Computed values

formula & symmetry & case & method & remark & effective formation energy at 300 °C and exact stoichiometry [eV] \\
\hline
tungsten disilicide & I4/mmm, No. 139 & vacancy on the Si sublattice (V(Si)) & DFT (PBEsol) & the same calculation in r2SCAN missed its lab check on diffusion in compounds; may not be converged with the cell's size & 2.00 \\